| compound | space group | system | theory | remark | energy of substitution [eV] |
|---|---|---|---|---|---|
| Fe₃Al₂Si₃ | P1̄, triclinic | Si-site Ge (6-fold site), 1 in every 12 substituted | SevenNet-l3i5 (machine-learned potential) | - | 0.57 |
| Ca2Mg3Ga | R-3m | Sn substituting for Ga, 1 in 4 | DFT-r2SCAN | - | -0.53 |
| In3Ga5N8 | Cm | Zn substituting for In (site 2 of 3), 1 in 6 | MACE-MPA-0 (machine-learned potential) | - | 0.04 |
| Ba₃Sc₂ZrO₉ | P3̄m1, trigonal | Sc-site Y, 1 in every 4 substituted | DFT-PBEsol | - | 0.68 |
| NpPd2Si2 | I4/mmm | Sb substituting for Si, 1 in 10 | DFT (LDA) | not the ground state; doubtful: it includes the strain energy of another functional's geometry | 0.95 |
| HfNiAl | P6̄2m, hexagonal | Ni-site Ag (6-fold site), 1 in every 9 substituted | DFT-HSE06 | doubtful: it includes the strain energy of another functional's geometry | 2.13 |
| In₂AlN₂P | Pm, monoclinic | P-site As (next to 4 In), 1 in every 4 substituted | DFT-r2SCAN | - | 0.50 |
| KNbO₃ | Pm, monoclinic | Nb-site As, 1 in every 8 substituted | optB88-vdW | doubtful: it includes the strain energy of another functional's geometry | 6.90 |
| Hf₄Co₇Ge₆ | Im3̄m, cubic | Ge-site Pt, 1 in every 12 substituted | optB88-vdW | doubtful: it includes the strain energy of another functional's geometry | 0.10 |
| YSI | - | S-site Br in a sheet, 1 in every 12 substituted | PET-MAD-S 1.6 (machine-learned potential) | - | 0.71 |
| HfZr3S4Se4 | P3 | P substituting for S (next to 1 Hf and 2 Zr), 1 in 12 | rMS-RPBEl | doubtful: it includes the strain energy of another functional's geometry | 2.44 |
| KC | I4₁/acd, tetragonal | C-site P, 1 in every 16 substituted | PET-OMat-S (machine-learned potential) | - | 0.52 |
| IrCo₂Ga | F4̄3m, cubic | Co-site Zn (next to 4 Co and 4 Ir), 1 in every 16 substituted | DFT-r2SCAN | doubtful: it includes the strain energy of another functional's geometry | -0.64 |
| 1T-PtSe₂ | P3̄m1, trigonal | Pt-site Li, 1 in every 9 substituted | optPBE-vdW | - | 0.06 |
| RuN₂ | Pnnm, orthorhombic | Ru-site Au, 1 in every 8 substituted | DFT-PBEsol | - | 2.39 |
| V₅Se₄ | I4/m, tetragonal | vanadium-site La (12-fold site), 1 in every 15 substituted | PET-OMat-S (machine-learned potential) | - | 2.54 |